According to WC, orthorhombic Zr₅Nb₃Pd₂ in Amm2 has a DOS within ~0.4 eV of EF of 1.139 states/eV per atom.

At the PET-MAD-S 1.6 (machine-learned potential) level, Cs2AcLaSe3S in Pm shows a mean atomic volume of 36.1 Å^3/atom.

At the vdW-DF3-opt2 level, TiOsCoGa in F-43m shows a bulk modulus B0 of 226 GPa.

At the r²SCAN level, tetragonal Rb₃VO₄ in I4̄2m shows a mean atomic volume of 22.6 Å^3/atom.

According to GGA-PBEsol, cubic SrLaCuGa in F4̄3m has a bulk modulus B0 of 47 GPa.

At the GGA-PBEsol level, trigonal NiAuPb₂ in P3̄m1 (under biaxial strain of -2.4% in the (101̄0) plane) (remark: without LO-TO splitting) shows a highest optical phonon frequency at Γ of 230 cm^-1.

According to HSEsol, tetragonal NiCuAl₂ in I4̄m2 has a mean atomic volume of 12.3 Å^3/atom.

According to vdW-DF3-opt2, tetragonal RbLiWO₄ in I4̄ (at the lattice parameters of CsLiWO₄) has a calculated band gap of 4.44 eV.